DFT results

[PBEsol ΔSCF on HSE06 geometries] a-Al2O3 on a-In3GaZn2O8, Ga atom (bonded to 4 O at 1.85 to 1.92 Å; 4.8 Å from the defect's centre; 1.2 Å into the amorphous In3GaZn2O8 from the interface) at an O vacancy with added H (charge +3; 1.2 Å into the amorphous In3GaZn2O8 from the interface) in a stack (remark: atoms' shifts narrowly missed their lab check; one small model of the interface; includes a wider rearrangement of the stack; atoms move off their sites; the passivant doesn't stay bonded at the defect): Ga 2p core-level shift relative to the same atom in the defect-free structure = 0.20 eV, initial-state component of the Ga 2p CLS vs. the same atom in the defect-free cell = 0.34 eV, final-state relaxation contribution to the Ga 2p BE shift vs. the same atom with no defect = -0.14 eV
[r2SCAN molecular dynamics] fluorinated monoclinic HfO2(001), with 7.6 bridging F per nm², then modified (added HF: 5.7 per nm²), recoil ejection of H2O from the surface, T = 0 K, supercell area 1.06 nm², one trajectory following a 1.552 eV outward normal recoil of the whole H2O species, with its O atom 0.31 Å deeper than the topmost atom and 1 O–Hf bond to the surface (remark: may be off, as the trajectory didn't conserve energy well): largest displacement of any substrate atom when the H2O fragment breaks free of the surface = 0.92 Å